Computed values

crystal; symmetry; theory; unscreened plasma energy of the conduction electrons [eV]; smallest principal value of unscreened ħω_p [eV]; lowest plasmon excitation energy [eV]; quasi-static Q_LSPR (−ε1/ε2) at 633 nm; solar absorptance αs (opaque) [%]; light transmittance τv of a 10 nm layer [%]
Ni₂Al; Pnma; r²SCAN; 4.00; 2.68; 18.89; 0.44; 38; 30